DFT results

MACE-MPA-0 (machine-learned potential) gives Ti_{Hf} in HfPd3 in Pm-3m (substitution level 1/8) a substitution energy E_sub of 0.97 eV.
SevenNet-0 (machine-learned potential) gives Br_{S} (site 2 of 4) in ordered HfSSe0.25Te0.75 in P3m1 (substitution level 1/12) (remark: doubtful: it includes the strain energy of another functional's geometry) a substitution energy E_sub of -0.09 eV.
r2SCAN+SOC predicts that Bi_{Te} (site 1 of 3) in a sheet of V2Te3 (5.56% Bi substitution) has an electronic DOS in a window of about ±0.4 eV centered on the Fermi energy of 0.526 states/eV per atom.
PBEsol gives neutral V_{S} (site 2 of 4) in K2B2S7 in P-1 (pure-element reservoirs, 44-atom supercell) (remark: doubtful: it relaxed to a cell whose proportions differ from the given one's by over 8%) an energy of formation of 0.83 eV.
PBEsol gives a neutral S-on-Ge antisite in Y8Ge3PS4 in R-3m (32-atom cell, from the pure elements) an energy of formation of -2.69 eV.
optB88-vdW predicts that neutral V_{Hf} in Hf2TiNi4Ge4 in Immm (33-atom simulation cell) has an electronic DOS in a window of about ±0.4 eV centered on the Fermi energy of 0.560 states/eV per atom.
HSE06 predicts that Cs3ReO4 in I-42m has a calculated E_gap of 3.15 eV.
PBEsol gives Te_{Se} (site 1 of 3) in Sc6SbSe5 in C2/m (substitution level 1/20) a substitution energy E_sub of 1.19 eV.